[DFT-r2SCAN] non-crystalline InGaZnO₄, O atom (bonded to 2 In and 1 Ga; 2.67 Å from the defect) at interstitial H (charge -1; as a hydroxyl; nearest metals Zn at 2.6 Å, Zn at 2.7 Å, In at 2.7 Å, Ga at 3.1 Å and Ga at 3.3 Å) (remark: not checked against measurements; a learned potential made the glass; metals trap two of the electrons, and in HSE06 such forms are almost never as stable as charge +1; includes a lasting rearrangement of the glass; without the cell's charged background, about 0.2 eV higher per unit of positive charge; with the core hole its sign may differ): O 1s binding energy shift without final-state effects, relative to the O average in the defect-free film = -0.23 eV, initial-state O 1s core-level binding energy shift relative to the same atom in the defect-free structure = 0.11 eV